Simulation summary

DFT (r2SCAN) gives Lu2Pb2O7 (Fd-3m) (on the lattice of Lu2Ru2O7) an average distance from each atom to its closest neighbor of 2.100 Å and a mean bond length between the Pb site and its 6 nearest neighbours of 2.070 Å.